Computed values

Task: estimate the r2SCAN+D3(BJ)-ATM result for AlIn4CuTe8 [P-42m, tetragonal].
Answer: calculated bandgap 0.75 eV

Task: estimate the HSE06 result for Cd2Hg4STe5 [P3m1] (+1% uniaxial strain along [1-100]).
Answer: calculated bandgap 0.00 eV